| compound | space group | system | functional | result |
|---|---|---|---|---|
| AlRh₂Si | P4/mmm, tetragonal | - | GGA-PBEsol | formation energy -0.89 eV/atom |
| Bi₂CaMg₂ | P3̄m1, trigonal | (0001) plane strained biaxially by +1.5%, remaining dimensions unchanged | HSE | computed smallest direct gap 0.862 eV |